Simulation summary

Q: What does transition-state theory on CCSD(T)//PBE0-D3(BJ) give for the gas-phase reaction P(OEt)3 + H2O → P(OH)(OEt)2 + EtOH (remark: not checked against measurements; the barrier from the reactants' complex may be much higher)?
A: The log10 of the rate per molecule in s⁻¹ under 100 Pa of the co-reactant (200 °C) is -16.4, the log10 of the rate per molecule in s⁻¹ under 100 Pa of the co-reactant (300 °C) is -13.2 and the log10 of the rate per molecule in s⁻¹ under 100 Pa of the co-reactant (400 °C) is -10.9.

Task: estimate the r²SCAN result for oxygen vacancy (V_O) in amorphous indium gallium zinc oxide with In:Ga:Zn = 3:1:1 (sample #2 (168 atoms), Fermi level at the CBM, relative to ½O2) (remark: a learned potential made the glass; not checked against measurements).
Answer: lowest formation energy plus long-range migration barrier (charge +2) 2.54 eV

Q: What does HSE give for vacant In site near the boundary between non-crystalline HfO2 and non-crystalline In3GaZn2O8 (z = 3.2 Å into amorphous In3GaZn2O8, with z = 0 at interface 1) (remark: one site in one model; the glass itself may hold the carrier; this method missed its lab check)?
A: The transition level above valence band of amorphous In3GaZn2O8 (-1/-3) is 1.74 eV.

Q: What does ωB97X-D3(BJ) give for gaseous TaCl5(py)⁻ (doublet, anion of: pentachloro(pyridine)tantalum)?
A: The largest Cl-Ta-N angle is 180 degrees.

Task: estimate the RPBE//rev-vdW-DF2 result for HI on Cu(111) (remark: the same calculation in rev-vdW-DF2 missed its lab check).
Answer: adsorption energy (negative if bound) 0.16 eV

Q: What does LAK on r²SCAN geometries give for an In atom (bonded to 6 O; 3.72 Å from the defect) at an O vacancy holding one H (charge +1; as H on metal; the missing O was bonded to 3 In and 1 Zn; nearest metals Zn at 2.1 Å, In at 2.1 Å, In at 2.6 Å, In at 2.8 Å and Ga at 3.0 Å) in glassy InGaZnO4 (remark: such values missed their lab check, which had only other elements; a learned potential made the glass; the structure isn't a minimum in HSE06)?
A: The quadrupole coupling C_Q of ¹¹⁵In is 214 MHz.

Q: What does RPBE//r²SCAN+rVV10 give for the reaction Cl* + H* → HCl(g) (recombinative desorption) at neighbouring atoms of two dimers in one row (Si-Cl and Si-H) on otherwise H-covered Si(001)-2×1, with one Sb atom just under the site (2.36 nm² cell) (remark: r2SCAN+rVV10 missed its lab check on barriers; its electronic state is in doubt)?
A: The overall barrier (largest rise from any state to a later one, desorption included) is 1.88 eV.

Task: estimate the HISS result for a S dopant on a C site in 4H-silicon carbide (C(h) site, total magnetization 0 μ_B (q = +2) and 1 μ_B (q = +1)) (remark: from an extrapolated curve; such barriers missed their lab check, and real ones can be far lower).
Answer: classical capture barrier from the configuration-coordinate curves (electron capture at charge +2) 0.01 eV, Marcus capture barrier (electron capture at charge +2) 0.00 eV and Marcus capture barrier (hole capture at charge +1) 2.04 eV

Q: What does detailed balance with unit sticking on r²SCAN+rVV10//rev-vdW-DF2 give for N2H4(ads) on β-Mo2N(001) (Mo/N-term.) (remark: the same calculation in rev-vdW-DF2 missed its lab check on binding energies)?
A: The log10 of the desorption rate constant in s⁻¹ (200 °C) is -2.2, the log10 of the desorption rate constant in s⁻¹ (300 °C) is 1.2 and the log10 of the desorption rate constant in s⁻¹ (400 °C) is 3.5.

Q: What does PBEsol ΔSCF on r²SCAN+rVV10 geometries give for an S atom (in C2H5S; bonded to C, and to Al of the surface; accepting 2 H bonds from O) of the adsorbed product of the step OH* + EtSH → SEt* + H2O on hydroxylated α-Al2O3(0001), with 15.3 bridging OH per nm² (coverage 0.73 per nm²) (remark: not checked against measurements; the product may have lower forms)?
A: The core-level S 2p3/2 binding-energy shift (relative to S bonded to H and C in gaseous EtSH) is -3.73 eV.

Task: estimate the LAK on r²SCAN geometries result for an O atom (bonded to 1 In, 1 Ga and 1 Zn; 3.51 Å from the defect) at interstitial H (charge -1; as H on metal; nearest metals In at 1.8 Å, In at 2.1 Å, Ga at 3.3 Å, Zn at 3.4 Å and In at 3.6 Å) in amorphous In-Ga-Zn oxide (In:Ga:Zn = 2:2:1) (remark: such values missed their lab check; a learned potential made the glass; usually not the lowest form at this charge).
Answer: quadrupole coupling C_Q of ¹⁷O 5.44 MHz

Task: estimate the r²SCAN result for an In atom (bonded to 5 O; 3.65 Å from the defect) at an O vacancy holding one H (charge +1; as H on metal; the missing O was bonded to 3 In; nearest metals In at 2.0 Å, In at 2.3 Å, In at 2.4 Å, In at 3.1 Å and In at 3.6 Å) in amorphous oxide with a metal composition of In:Ga:Zn = 10:1:1 (remark: not checked against measurements; a learned potential made the glass; without the cell's charged background, about 0.2 eV higher per unit of positive charge; with the core hole its sign may differ).
Answer: initial-state In 1s binding-energy shift (relative to its element's mean in the defect-free film) -0.02 eV and initial-state In 1s binding-energy shift (relative to the same atom without the defect) 0.12 eV

Q: What does rev-vdW-DF2 give for adsorbed BCl3 on bare Ni(111) (molecular adsorption, coverage 1.20 nm⁻²) (remark: at best metastable, as a reacted form is lower in r2SCAN+rVV10)?
A: The shortest bond from adsorbate Cl to surface Ni is 2.32 Å.

Task: estimate the PBEsol ΔSCF on r²SCAN+rVV10 geometries result for a Zr atom (bonded to 4 Cl, and to O and Ir of the surface) of intact adsorbed ZrCl4 on Ir(111)-(2×2) with 0.25 ML of O in fcc sites (coverage 0.98 × 10¹⁴ cm⁻²) (remark: its lab check passed, but had no case like this; its calibration, in a metal, may not carry over; less sure for a transition metal in a compound).
Answer: core-level Zr 3d5/2 binding energy (from the Fermi level, calibrated to one measured line) 180.74 eV

Q: What does r²SCAN give for a Zn atom (bonded to 4 O; 1.74 Å from the defect) at an O vacancy holding two H (charge +2; as one H on metal and a hydroxyl; the missing O was bonded to 1 In and 3 Zn; nearest metals Zn at 1.7 Å, Zn at 2.2 Å, Zn at 2.2 Å, In at 2.5 Å and Zn at 3.0 Å) in amorphous oxide with a metal composition of In:Ga:Zn = 2:1:3 (remark: not checked against measurements; a learned potential made the glass; without the cell's charged background, about 0.2 eV higher per unit of positive charge; with the core hole its sign may differ)?
A: The initial-state Zn 1s binding-energy shift (relative to its element's mean in the defect-free film) is 0.49 eV and the initial-state Zn 1s binding-energy shift (relative to the same atom without the defect) is 0.52 eV.

Task: estimate the PBE0-D4//rev-vdW-DF2 result for solid Fe(C5Me5)2 (molecular crystal, space group Cmce, 2 formula units per primitive cell) (remark: the same calculation in rev-vdW-DF2 missed its lab check on differences between like compounds; melting and decomposition are ignored; this method overstates metal-organics' vapor pressures, on average over tenfold).
Answer: log10 of the vapor pressure in Pa (25 °C) -0.8, log10 of the vapor pressure in Pa (125 °C) 3.2, log10 of the vapor pressure in Pa (175 °C) 4.5, log10 of the vapor pressure in Pa (225 °C) 5.6 and sublimation temperature at a vapor pressure of 1 Torr 365 K

Task: estimate the B2GP-PLYP-D3(BJ)//ωB97X-D3(BJ) result for the gas-phase ion-pair process e⁻ + SeCl(NCO) → SeCl⁺ + NCO⁻ + e⁻ (remark: not checked against measurements).
Answer: thermochemical threshold energy at 0 K 8.22 eV

Task: estimate the r²SCAN ΔSCF on r²SCAN+rVV10 geometries result for an O atom (bonded to 3 Mo of the surface) of reacted MeSO3H (split into CH3OS (on Mo), O (on Mo) and OH (on Mo)) on pristine Mo(110) (coverage 0.89 × 10¹⁴ cm⁻²) (remark: not checked against measurements; other products may be lower).
Answer: core-level O 1s binding-energy shift (relative to O bonded to S in gaseous MeSO3H, after adding the adsorbate-free surface's work function) -3.62 eV, initial-state part of the O 1s shift (relative to O bonded to S in gaseous MeSO3H, after adding the adsorbate-free surface's work function) 0.90 eV and final-state (screening) part of the O 1s shift (relative to O bonded to S in gaseous MeSO3H, after adding the adsorbate-free surface's work function) -4.52 eV

Task: estimate the HSE06 on r²SCAN geometries result for an O atom (neighbours Ga at 1.86 Å (which has 4 O), Ga at 1.89 Å (4 O), Ga at 1.93 Å (4 O); 1.45 Å from the defect) at an O vacancy (charge +1; the missing O was bonded to 3 Ga; nearest metals Ga at 1.7 Å, Ga at 1.8 Å, Ga at 2.1 Å, Ga at 3.1 Å and Ga at 3.1 Å) in amorphous Ga2O3 (remark: not checked against measurements; a learned potential made the glass; this form is never the stable one in HSE06).
Answer: isotropic ¹⁷O hyperfine coupling -156 MHz, principal ¹⁷O hyperfine value (smallest in size) -143 MHz, principal ¹⁷O hyperfine value (middle in size) -143 MHz and principal ¹⁷O hyperfine value (largest in size) -183 MHz

Q: What does RPBE//rev-vdW-DF2 give for the reaction Ru(Me-amd)2* → Ru(Me-amd)* + Me-amd* on Ru/Si-terminated CsCl-type RuSi(110) (Me-amd: N,N'-dimethylacetamidinate) (remark: the barrier may be far too high, as the path may not begin at the reactant's lowest pose)?
A: The activation barrier from the adsorbed reactant is 0.64 eV.

Task: estimate the GGA-PBEsol result for a Ni dopant on a Si site in rhodium silicide (RhSi) in Pnma (remark: not checked against measurements; it's magnetic in only some functionals).
Answer: formation energy relative to that of Ni's most stable site (extreme Rh-rich limit, where a native defect costs no energy) 0.00 eV, formation energy relative to that of Ni's most stable site (extreme Si-rich limit, where a native defect costs no energy) 4.77 eV and formation energy relative to that of Ni's most stable site (chemical potentials midway between their two extremes) 1.75 eV

Task: estimate the r²SCAN+rVV10 result for one Xe atom in Si27C18O45H54 model of porous organosilicate glass (SiCOH) with two methyls for every three silicon atoms (most favorable site in one cell, center to nearest glass atom 2.48 Å before insertion, shortest contact after insertion 3.18 Å for Xe–H) (remark: not checked against measurements; the glass is a bond-switching model).
Answer: solution energy (from the free gas, negative if bound) -0.26 eV and zero-point correction to the solution energy 0.01 eV

Q: What does HSE06 on r²SCAN geometries give for an O atom (bonded to 2 Ga and 1 Zn; 2.92 Å from the defect) at an O vacancy holding two H (charge 0; as two H on metals; the missing O was bonded to 1 In, 1 Ga and 2 Zn; nearest metals Zn at 2.0 Å, Zn at 2.0 Å, Ga at 2.5 Å, In at 2.8 Å and Zn at 3.1 Å) in amorphous oxide with a metal composition of In:Ga:Zn = 2:1:2 (remark: such values missed their lab check; a learned potential made the glass; includes a lasting rearrangement of the glass)?
A: The quadrupole coupling C_Q of ¹⁷O is 5.77 MHz.

Q: What does r²SCAN+rVV10 with HSE06 band edges give for a C dopant on a Se site in arsenic selenide (As2Se3) in C2/m (4i lattice site, nearest-neighbour shell of 3 As atoms, mean separation 2.64 Å) (remark: such peaks were too low in GaN; this method missed its lab check on levels)?
A: The emission peak if radiative (hole capture at charge -4) is 0.43 eV.